Task: estimate the r2SCAN on r2SCAN+rVV10 geometries result for a surface O atom (bonded to H and Si, and to S of the adsorbate; donating an H bond to O; 0.2 Å below the adsorbate-free surface's top heavy atom) beside adsorbed atomic S on α-quartz SiO2(0001) with 9.7 geminal silanols per nm² (coverage 0.70 per nm²) (remark: at best metastable, as a reacted form is lower).
Answer: Bader charge of O (ground state) -1.38 e and Bader charge of O (with the core hole, counting its charge) -0.84 e

Q: What does r2SCAN give for the Ge_Zr–Ga_Zr complex in monoclinic ZrO₂ (defect charge of -1)?
A: The Bader charge of O (one atom 1.2 Å from the defect's centre) is -1.30 e, the Bader charge of O (mean over 2 atoms 2.1 Å from the defect's centre) is -1.29 e, the Bader charge of O (one atom 2.4 Å from the defect's centre) is -1.29 e, the Bader charge of O (one atom 2.7 Å from the defect's centre) is -1.34 e, the Bader charge of O (mean over 2 atoms 2.9 Å from the defect's centre) is -1.34 e and the Bader charge of Zr (one atom 3.0 Å from the defect's centre) is 2.67 e.

Task: estimate the r2SCAN on r2SCAN+rVV10 geometries result for an O atom (in CO; bonded to C, and to 3 Ti of the surface) of the adsorbed product of the step CoCp(CO)2 → Co(C5H5)(CO)* + CO* on bare Ti(0001) (coverage 0.84 per nm²) (remark: the product may have lower forms).
Answer: Bader charge of O (ground state) -1.27 e, Bader charge of O (with the core hole, counting its charge) -0.80 e and adsorbate's gain of Bader electrons with the core hole (which overstates the charge transfer) 0.68

Task: estimate the r2SCAN on r2SCAN+rVV10 geometries result for an O atom (bonded to 3 Pd of the surface) of reacted O3 (split into O2 (on Pd) and O (on Pd)) on Pd(111) (clean surface) (areal coverage of 0.95 per square nanometer) (remark: other products may be lower).
Answer: Bader charge of O (ground state) -0.70 e, Bader charge of O (with the core hole, counting its charge) -0.61 e and adsorbate's gain of Bader electrons with the core hole (which overstates the charge transfer) 0.92

Q: What does r2SCAN on r2SCAN+rVV10 geometries give for a surface O atom (bonded to Pt, and to C of the adsorbate; 0.9 Å above the adsorbate-free surface's top heavy atom) beside reacted acetic acid (split into C2H3O (on O and Pt) and OH (on Pt)) on Pt(111) with one fcc-bound O atom per four top-layer Pt atoms (2×2 periodicity) (areal coverage of 0.94 per square nanometer) (remark: other products may be lower)?
A: The Bader charge of O (ground state) is -1.08 e and the Bader charge of O (with the core hole, counting its charge) is -0.70 e.

Task: estimate the r2SCAN on r2SCAN+rVV10 geometries result for an O atom (bonded to H and C) of intact adsorbed HCOOH on bare Si₀.₅Ge₀.₅(100) in the p(2×2) buckled-dimer reconstruction (areal coverage of 0.82 per square nanometer) (remark: one random arrangement of the alloy; less sure, as electrons probably drifted into a level that the hole pulls down).
Answer: Bader charge of O (with the core hole, counting its charge) -0.73 e and adsorbate's gain of Bader electrons with the core hole (which overstates the charge transfer) 0.61

Task: estimate the r2SCAN result for the Y_Hf–N_O complex in Hf1 O4 Zr1 (space group Pc, No. 7) (polar o-phase, (001) planes stacked Hf/Zr/Hf/Zr, q = +2, O site with 2 × d(Zr–O) of 2.04–2.16 Å and 1 × d(Hf–O) of 2.13 Å).
Answer: Bader charge of O (one atom 3.6 Å from the defect's centre) -1.35 e, Bader charge of O (mean over 2 atoms 3.8 Å from the defect's centre) -1.33 e, Bader charge of O (one atom 4.0 Å from the defect's centre) -1.34 e, Bader charge of O (one atom 4.4 Å from the defect's centre) -1.33 e, Bader charge of O (one atom 4.6 Å from the defect's centre) -1.33 e and Bader charge of Hf (one atom 4.7 Å from the defect's centre) 2.66 e

Task: estimate the r2SCAN on r2SCAN+rVV10 geometries result for an O atom (bonded to H and C, and to 2 Ta of the surface) of intact adsorbed HCOOH on bare Ta(110) (coverage 0.81 per nm²).
Answer: Bader charge of O (ground state) -1.31 e, Bader charge of O (with the core hole, counting its charge) -0.92 e and adsorbate's gain of Bader electrons with the core hole (which overstates the charge transfer) 0.63

Q: What does r2SCAN on r2SCAN+rVV10 geometries give for an O atom (in C5CrO5; bonded to C; O-C 1.14 Å; one of 2 alike) of the adsorbed product of the step Cr(CO)6 → Cr(CO)5* + CO on hydroxylated monoclinic HfO2(-111), with 2.3 terminal OH and 2.3 bridging OH per nm² (coverage 0.76 per nm²) (remark: the product may have lower forms)?
A: The Bader charge of O (ground state) is -1.14 e.

Q: What does r2SCAN give for an added O atom (bonded to 4 Ti at 1.90 to 2.01 Å; 2.6 Å into the electrode from the electrode's outer plane that the polarization points towards) at interstitial O (2.6 Å into the electrode from the electrode's outer plane that the polarization points towards) in a stack of orthorhombic Hf₀.₅Zr₀.₅O₂ slab between the (111) surfaces of two TiN electrodes (remark: one small model of the interface; a lower structure may be missing; the stack's own moments are left out)?
A: The Bader charge of O (ground state) is -1.19 e.

Task: estimate the r2SCAN result for one oxygen atom introduced into the amorphous W₆₄B₂₀N₁₆ structure (in one simulation cell, at the energetically most favorable site, 1.99, 2.19, 2.21 and 2.27 Å from neighboring W atoms) (remark: a most stable site has a host atom moved to another place, and a lower one may have been missed; a learned potential made the glass).
Answer: Bader charge of O -1.21 e, rough partial volume of O 4.3 Å³ and largest displacement of a host atom (one of N) 2.44 Å

Task: estimate the r2SCAN on r2SCAN+rVV10 geometries result for an O atom (bonded to H and O, and to Ga of the surface) of intact adsorbed H2O2 on pristine GaN(10-10) (areal coverage of 1.01 per square nanometer) (remark: at best metastable, as a reacted form is lower; less sure, as electrons probably drifted into a level that the hole pulls down).
Answer: Bader charge of O (with the core hole, counting its charge) -0.51 e and adsorbate's gain of Bader electrons with the core hole (which overstates the charge transfer) 0.46

Task: estimate the r2SCAN result for C on Al's site next to Ca on Al's site in α-Al2O3 (space group R-3c) (charge 0, atom: O with 1 C at 1.25 Å, 1 Al at 2.13 Å and 1 Ca at 2.14 Å, 1.3 Å from the defect).
Answer: Bader charge of O (ground state) -1.34 e and change in the Bader charge of O (from the perfect crystal) 0.33 e

Q: What does r2SCAN on r2SCAN+rVV10 geometries give for an O atom (bonded to C; one of 2 alike) of intact adsorbed RuCpEt(CO)2 on Cu(111) (clean surface) (areal coverage of 1.14 per square nanometer)?
A: The Bader charge of O (ground state) is -1.16 e, the Bader charge of O (with the core hole, counting its charge) is -0.76 e and the adsorbate's gain of Bader electrons with the core hole (which overstates the charge transfer) is 0.89.

Q: What does r2SCAN give for Sc on Ti's site in tetragonal SrTiO3 (space group I4/mcm) (charge -1)?
A: The Bader charge of O (mean over 3 atoms 2.0 Å from the defect's centre) is -1.32 e, the Bader charge of O (mean over 3 atoms 2.1 Å from the defect's centre) is -1.32 e, the Bader charge of Sr (mean over 8 atoms 3.4 Å from the defect's centre) is 1.62 e and the Bader charge of Ti (mean over 3 atoms 3.9 Å from the defect's centre) is 2.29 e.

Task: estimate the r2SCAN on r2SCAN+rVV10 geometries result for a surface O atom (bonded to H and 2 Ti; 1.4 Å below the adsorbate-free surface's top heavy atom) beside intact adsorbed Hf(NMe2)4 on hydroxylated anatase TiO₂(001) surface (4.7 terminal OH/nm²) (areal coverage of 0.78 per square nanometer) (remark: the real surface's full reconstruction is left out; at best metastable, as a reacted form is lower).
Answer: Bader charge of O (ground state) -1.26 e and Bader charge of O (with the core hole, counting its charge) -0.87 e